Simulation summary

- iridium [Fm-3m], substrate-free layer, 0.27 nm thick, parallel to the (110) plane, at 300 K, for charge transport in the [001] direction in a slab of 2 atomic planes: PBEsol on rescaled r2SCAN geometries (remark: not checked against measurements) G_ball/W 4.70 G₀/nm, G_ballistic/A 1.34 ×10¹⁵ S/m², Sharvin conductance per unit area relative to the bulk value 0.653, σ/σ_bulk (same constant τ) 0.317
- cobalt monoaluminide [Pm-3m], substrate-free layer, 2.99 nm thick, parallel to the (110) plane, at 300 K, for charge transport in the [001] direction in a slab of 15 atomic planes: DFT-PBEsol (remark: not checked against measurements) G_ball/W 20.2 G₀/nm, G_ballistic/A 0.521 ×10¹⁵ S/m², Sharvin conductance per unit area relative to the bulk value 1.07, σ/σ_bulk (same constant τ) 0.865